DFT results

Task: estimate the PBEsol+D3 result for cubic cesium thallium trichloride (Fm-3m) (-3% uniaxial deformation along [111]).
Answer: hole conductivity effective mass (directional harmonic mean) 0.494 m_e

Q: What does SCAN give for In5GaP6 (P3m1) (+0.75% uniaxial strain along [0001])?
A: The hole conductivity effective mass (directional harmonic mean) is 0.173 m_e.

Q: What does PBE give for rhombohedral Ba<sub>3</sub>AsPO<sub>8</sub> (R3m) (+4.5% uniaxial deformation along [0001])?
A: The hole conductivity effective mass (directional harmonic mean) is 3.022 m_e, the strain energy per atom is 8.284 meV per atom and the axial stress under uniaxial loading (tensile positive) is 3.663 GPa.

Task: estimate the PBE+D3 result for monoclinic ordered Ge<sub>1.5</sub>Si<sub>1.5</sub>N<sub>4</sub> (Pm).
Answer: hole conductivity effective mass (directional harmonic mean) 1.171 m_e

Q: What does PBEsol give for pyrochlore Bi2Sn2O7 (Fd-3m) (+4.5% biaxial strain in the (001) plane) (remark: doubtful)?
A: The hole conductivity effective mass (directional harmonic mean) is 0.930 m_e.

Q: What does r²SCAN+D3(BJ) give for monoclinic ordered CdTe<sub>0.5</sub>Se<sub>0.5</sub> (Cm)?
A: The hole conductivity effective mass (directional harmonic mean) is 0.253 m_e.

Task: estimate the LAK result for trigonal CaH<sub>12</sub>O<sub>6</sub>Br<sub>2</sub> (P321) (-0.5% uniaxial deformation along [0001]) (remark: doubtful).
Answer: hole conductivity effective mass (directional harmonic mean) 1.311 m_e

Task: estimate the GLLB-SC result for monoclinic KNaH<sub>2</sub>Te<sub>2</sub> (Pm) (+3.6% uniaxial deformation along [010], cell otherwise fixed).
Answer: hole conductivity effective mass (directional harmonic mean) 0.867 m_e

Task: estimate the PBEsol+D3(BJ) result for trigonal ordered In<sub>0.75</sub>Ga<sub>0.25</sub>Se (P3m1) (remark: doubtful: the gap is so narrow that the bands may be inverted).
Answer: hole conductivity effective mass (directional harmonic mean) 0.090 m_e

Q: What does r²SCAN+rVV10 give for monoclinic La<sub>2</sub>ScAlO<sub>6</sub> (C2/m)?
A: The hole conductivity effective mass (directional harmonic mean) is 1.450 m_e.

Q: What does PBEsol give for rhombohedral Li<sub>2</sub>NbBiO<sub>6</sub> (R-3) (+1.5% uniaxial deformation along [0001])?
A: The hole conductivity effective mass (directional harmonic mean) is 2.021 m_e, the strain energy per atom is 1.075 meV per atom and the axial stress under uniaxial loading (tensile positive) is 2.261 GPa.

Task: estimate the PBE result for rhombohedral ordered Cd<sub>0.6</sub>Zn<sub>0.4</sub>S (R3m) (+2% uniaxial deformation along [11-20]).
Answer: hole conductivity effective mass (directional harmonic mean) 0.366 m_e, strain energy per atom 1.499 meV per atom and axial stress under uniaxial loading (tensile positive) 1.117 GPa